Task: estimate the r2SCAN meta-GGA result for the (10-11) surface of Li3GeS2 in R-3m.
Answer: surface energy 0.61 J/m²

Task: estimate the r2SCAN meta-GGA result for inverse spinel nickel(II) aluminate in P4122.
Answer: shear modulus 118 GPa and Young's modulus 303 GPa

Task: estimate the r2SCAN meta-GGA result for Ba3Ca2B3O9Cl in C2221.
Answer: bulk modulus 71 GPa

Task: estimate the r2SCAN meta-GGA result for Ti3VFe4Sb4 (titanium vanadium iron antimonide) in Pm.
Answer: largest atomic moment 2.65 μB, magnetisation 0.03 T and size of the spin polarisation at Fermi level 11 %

Task: estimate the r2SCAN meta-GGA result for silicon(II) oxide in R-3.
Answer: formation energy -2.09 eV per atom
Experiment gives SiO (amorphous) a formation enthalpy of -445.6 kJ/mol (298 K, recalculated from heats of solution; sublimed and condensed at 900 C, HF solution calorimetry).

Task: estimate the r2SCAN meta-GGA result for potassium metasilicate in Cmcm.
Answer: density 2.59 g/cm³, energy above competing phases 20 meV/atom and cohesive energy 5.00 eV/atom
Measurements on K2SiO3 (phase not stated) find a density of 2.27 g/cm³.

Task: estimate the r2SCAN+rVV10 result for Ir2WTe6 in P-1.
Answer: density 9.82 g/cm³, energy above competing phases 66 meV/atom, cohesive energy 4.49 eV/atom and states at Fermi level 0.41 per eV per atom

Q: What does r2SCAN meta-GGA give for Sr2HfReO6 (strontium hafnium rhenium oxide) in Fm-3m?
A: The formation energy is -2.96 eV per atom.

Task: estimate the r2SCAN meta-GGA result for Be7B2C3 in R3m.
Answer: net magnetic moment 0.00 μB per atom

Q: What does r2SCAN+U give for δ-V2AgO5?
A: The density is 5.09 g/cm³ and the energy above competing phases is -3 meV/atom.

Q: What does r2SCAN meta-GGA give for Ca5Zr3Ge6SiTeO28 in Pm?
A: The energy above competing phases is 29 meV/atom.

Task: estimate the r2SCAN+rVV10 result for TiWO5 in P-1.
Answer: computed least direct gap 2.05 eV